DFT results

compound; symmetry; case; theory; E_vac − EF [eV]; experiment
Zr3Fe2Si3(001) slab; Cmcm; Zr termination above Fe; r²SCAN; 3.58; -
Ti8N5; P-4m2; (101) surface, ending in half a plane of Ti over Ti2N; r²SCAN; 2.99; -
Ta3Mo5; Immm; (011) surface, ending in Ta over Mo, Mo, Ta, Mo and Ta; r²SCAN; 4.19; -
Y2IrSi2(001) slab; C2/m; Y termination above Si; r²SCAN; 2.97; -
CoPt2(101) slab; I4/mmm; Co termination above Pt; r²SCAN; 4.69; -
LuPt2Si2; P4/nmm; (001) surface, ending in Si over 2 Pt; r²SCAN; 4.52; -
BaCaAg(010) slab; P21/c; Ca termination above Ba; r²SCAN; 2.50; -
ThSi2-type YSi2; I41/amd; (001) surface, ending in Si over Y; r²SCAN; 4.49; YSi2 (phase not stated): work function 3 eV
LuSn2(021) slab; Cmcm; Sn termination above Sn and Lu; r²SCAN; 4.38; -
PbTe3(001) slab; P4/mmm; half a layer of PbTe termination above 2 Te; r2SCAN+rVV10; 4.58; -
Co4ZnSi3(10-11) slab; R3; CoZn termination above Si; r²SCAN; 4.28; -
B20 RhSi(110) slab; -; Si termination above RhSi; r²SCAN; 5.07; -
purple plague (AuAl2); Fm-3m; (100) surface, ending in 2 Al over Au; r²SCAN; 3.74; -
Y4MgZn3(001) slab; Pmmm; Y termination above Zn; r²SCAN; 3.39; -
AuBe5-type ZrNi5; F-43m; (110) surface, ending in half a plane of Ni over ZrNi3; r²SCAN; 4.20; -
Zr3C2N(10-12) slab; P-3m1; Zr3C2N termination above Zr3C2N; r²SCAN; 3.05; -
Ce3TiSb5(10-11) slab; P63/mcm; TiSb2 termination above Ce; r2SCAN+rVV10; 4.36; -
La3AlO(111) slab; Pm-3m; O termination above La3Al; r2SCAN+rVV10; 3.50; -
A15 Ti3Sb(100) slab; -; Ti2Sb termination above Ti; r²SCAN; 3.80; -
CaPt5(10-10) slab; P6/mmm; CaPt termination above Pt; r²SCAN; 3.63; -
SrPt2Ge2; P4/nmm; (101) surface, ending in half a plane of Sr over PtGe; r²SCAN; 2.97; -
YCuSb2(001) slab; P4/nmm; half a layer of Sb termination above Y; r²SCAN; 4.80; -
Pd2TiIn; Fm-3m; (110) surface, ending in Pd2TiIn over Pd2TiIn; r²SCAN; 4.34; -
LaZnIn5(001) slab; P4/mmm; 2 In termination above Zn; r²SCAN; 4.27; -